First-principles data

At the r2SCAN+rVV10 level, the reaction B-C + H2 → B-H + H-C of one molecule with one B-C bond in SiBCN (amorphous, 8 at% H, model formula Si28B24N54C8H10) (at one 1.57 Å bond picked as typical, with the attacked B bonded to 2 N and 1 C, and the leaving C to 2 B and 2 Si at angles of 108°, 113° and 114° to the bond, with the molecule beside it, before it reacts) (remark: the glass is a bond-switching model) shows a distance from the attacked B to the leaving C of 1.57 Å, a distance from the attacked B to the molecule's attacking H of 2.47 Å, a distance from the molecule's attacking H to the transferred H of 0.75 Å and a distance from the leaving C to the transferred H of 3.14 Å.